Computed values

Crystal & Case & Theory & Remark & Result \\
\hline
isolated neutral Hf–Tl diatomic system & lowest-energy electronic solution found, interaction potential in units of the bare nucleus–nucleus Coulomb energy & scalar-relativistic r2SCAN & not checked against measurements; lacks spin-orbit coupling, which matters here & screening function of the repulsive pair potential at 2 Å 0.000108; screening function of the repulsive pair potential at 2.2 Å 3.07e-05; screening function of the repulsive pair potential at 2.4 Å -1.32e-05; screening function of the repulsive pair potential at 2.6 Å -3.65e-05 \\
an isolated pair of neutral Lu and Re atoms & lowest electronic state found, the interaction energy over the bare nuclei's repulsion & scalar-relativistic r2SCAN & not checked against measurements; lacks spin-orbit coupling, which matters here & screening function of the repulsive pair potential at 1.1 Å 0.00219; screening function of the repulsive pair potential at 1.2 Å 0.00143; screening function of the repulsive pair potential at 1.3 Å 0.000927; screening function of the repulsive pair potential at 1.4 Å 0.000587; screening function of the repulsive pair potential at 1.5 Å 0.000361; screening function of the repulsive pair potential at 1.6 Å 0.000215 \\